Calculated properties

crystal, space group, system, theory, remark, result
Cd3Hg2Se5, I-4m2, "+2% uniaxial strain along [100], other dimensions held", r2SCAN meta-GGA, -, mean nearest-neighbor separation 2.678 Å; smallest first-neighbour distance of mercury 2.690 Å; maximum first-shell Hg–neighbour separation r_max 2.698 Å
Au2GeSTe2, P3m1, fixed In2GeSTe2 cell, r2SCAN meta-GGA, "doubtful: a control may not isolate what it is meant to, or may not be quite as described", mean nearest-neighbor separation 2.777 Å; average Au-site bond length (6 nearest neighbors) 2.961 Å
CaMgBiBr, R-3m, fixed CaMgBiI cell, HSE06+D3, -, mean nearest-neighbor separation 2.948 Å; average Br-site bond length (3 nearest neighbors) 3.014 Å
Mg3Ir2RhSn3, P-62m, fixed Mg3Ir2RhGa3 cell, r2SCAN meta-GGA, -, mean nearest-neighbor separation 2.639 Å; average Sn-site bond length (12 nearest neighbors) 2.823 Å
NbCu2, P6/mmm, on the lattice of NbAu2, r2SCAN meta-GGA, -, mean nearest-neighbor separation 2.709 Å; average Cu-site bond length (11 nearest neighbors) 2.881 Å
zinc-blende CdS, F-43m, "+3% biaxial strain in the (111) plane, other dimensions held", r2SCAN meta-GGA, -, mean nearest-neighbor separation 2.586 Å; smallest first-neighbour distance of sulfur 2.586 Å; maximum first-shell S–neighbour separation r_max 2.603 Å
Y2HfAs3, P-3m1, fixed Y2HfP3 cell, r2SCAN meta-GGA, -, mean nearest-neighbor separation 2.735 Å; average As-site bond length (6 nearest neighbors) 2.757 Å
Al3NP2, P3m1, "-3% (0001) biaxial strain, out-of-plane dimension fixed", HSE06 hybrid DFT, -, mean nearest-neighbor separation 2.093 Å; smallest first-neighbour distance of aluminum 1.876 Å; maximum first-shell Al–neighbour separation r_max 2.313 Å
In3Ga2As4Sb, R3m, "+2% (0001) biaxial strain, out-of-plane dimension fixed", r2SCAN meta-GGA, -, mean nearest-neighbor separation 2.586 Å; smallest first-neighbour distance of arsenic 2.469 Å; maximum first-shell As–neighbour separation r_max 2.669 Å
W3SiGe5, C2, strained +3.6% in shear between [001] and [010], r2SCAN meta-GGA, -, mean nearest-neighbor separation 2.603 Å; smallest first-neighbour distance of germanium 2.594 Å; maximum first-shell Ge–neighbour separation r_max 2.801 Å
Na2CdSnTe4, I-4, fixed Na2ZnSnTe4 cell, r2SCAN meta-GGA, -, mean nearest-neighbor separation 2.823 Å; average Cd-site bond length (4 nearest neighbors) 2.795 Å
rhombohedral BaTiO3, -, "+2.4% (0001) biaxial strain, out-of-plane dimension fixed", r2SCAN meta-GGA, -, mean nearest-neighbor separation 2.047 Å; smallest first-neighbour distance of barium 2.790 Å; maximum first-shell Ba–neighbour separation r_max 2.963 Å
AgHg2GaSe2S2, Cm, fixed AgHg2InSe2S2 cell, r2SCAN meta-GGA, -, mean nearest-neighbor separation 2.482 Å; average Ga-site bond length (4 nearest neighbors) 2.429 Å
ZrTi2SSe5, P3m1, on the lattice of ZrSn2SSe5, r2SCAN+rVV10, -, mean nearest-neighbor separation 2.616 Å; average Ti-site bond length (6 nearest neighbors) 2.612 Å
SrAlZn2Si2, P-3m1, fixed SrMgZn2Si2 cell, GGA-PBEsol, -, mean nearest-neighbor separation 2.639 Å; average Al-site bond length (12 nearest neighbors) 2.828 Å
CaLaAg2As2, P-3m1, fixed CaLaPd2As2 cell, r2SCAN meta-GGA, -, mean nearest-neighbor separation 2.724 Å; average Ag-site bond length (3 nearest neighbors) 2.491 Å
LaYRu2Co2B4, C222, "+1.5% uniaxial deformation along [100], cell otherwise fixed", r2SCAN meta-GGA, -, mean nearest-neighbor separation 2.262 Å; smallest first-neighbour distance of cobalt 2.055 Å; maximum first-shell Co–neighbour separation r_max 2.057 Å
NaZr2PTe2, R-3m, on the lattice of NaZr2AsTe2, r2SCAN meta-GGA, -, mean nearest-neighbor separation 2.866 Å; average P-site bond length (6 nearest neighbors) 2.670 Å
V5RuSi2, P-4m2, on the lattice of V5RuGe2, r2SCAN meta-GGA, -, mean nearest-neighbor separation 2.419 Å; average Si-site bond length (12 nearest neighbors) 2.640 Å
PbHg5S2Te4, P3m1, fixed CdHg5S2Te4 cell, r2SCAN meta-GGA, -, mean nearest-neighbor separation 2.711 Å; average Pb-site bond length (4 nearest neighbors) 3.072 Å
RbNbF3, Pm-3m, fixed RbVF3 cell, r2SCAN meta-GGA, "doubtful: the cells may be in different spin or electronic states, so their differences needn't come from the stated change", mean nearest-neighbor separation 2.258 Å; average Nb-site bond length (6 nearest neighbors) 2.085 Å
BaSrPt2Ge6, Amm2, "-1.5% uniaxial deformation along [001], cell otherwise fixed", r2SCAN meta-GGA, -, mean nearest-neighbor separation 2.671 Å; smallest first-neighbour distance of germanium 2.486 Å; maximum first-shell Ge–neighbour separation r_max 2.720 Å
B2 PdAl, Pm-3m, "+2.4% biaxial strain in the (001) plane, other dimensions held", r2SCAN meta-GGA, -, mean nearest-neighbor separation 2.685 Å; smallest first-neighbour distance of palladium 2.685 Å; maximum first-shell Pd–neighbour separation r_max 2.685 Å
O1-NiO2, P-3m1, strained +2.4% in shear between [1-100] and [0001], HSE06+D3, -, mean nearest-neighbor separation 1.846 Å; smallest first-neighbour distance of oxygen 1.846 Å; maximum first-shell O–neighbour separation r_max 1.846 Å
MgZn4S3Se2, R3m, fixed CdZn4S3Se2 cell, r2SCAN meta-GGA, -, mean nearest-neighbor separation 2.399 Å; average Mg-site bond length (4 nearest neighbors) 2.497 Å
HfZrCu, P4/mmm, on the lattice of HfTiCu, r2SCAN meta-GGA, -, mean nearest-neighbor separation 2.731 Å; average Zr-site bond length (13 nearest neighbors) 2.967 Å
Sr2AgAuO4, C2/m, "+1% (100) biaxial strain, out-of-plane dimension fixed", HSE06 hybrid DFT, -, mean nearest-neighbor separation 2.153 Å; smallest first-neighbour distance of strontium 2.562 Å; maximum first-shell Sr–neighbour separation r_max 2.621 Å
Zn2AsBr, I-42d, on the lattice of Zn2PBr, r2SCAN meta-GGA, -, mean nearest-neighbor separation 2.410 Å; average As-site bond length (4 nearest neighbors) 2.331 Å
InAl2AsSb2, P3m1, on the lattice of InGa2AsSb2, r2SCAN meta-GGA, -, mean nearest-neighbor separation 2.631 Å; average Al-site bond length (4 nearest neighbors) 2.634 Å
BaMg3La2, P4/mmm, "-4.5% uniaxial strain along [110], other dimensions held", r2SCAN meta-GGA, -, mean nearest-neighbor separation 3.406 Å; smallest first-neighbour distance of magnesium 3.343 Å; maximum first-shell Mg–neighbour separation r_max 3.981 Å
D022 TaPt3, I4/mmm, on the lattice of VPt3, r2SCAN meta-GGA, -, mean nearest-neighbor separation 2.730 Å; average Ta-site bond length (12 nearest neighbors) 2.752 Å
TiCu2Al, Fm-3m, "+2% (110) biaxial strain, out-of-plane dimension fixed", r2SCAN meta-GGA, -, mean nearest-neighbor separation 2.604 Å; smallest first-neighbour distance of copper 2.601 Å; maximum first-shell Cu–neighbour separation r_max 2.647 Å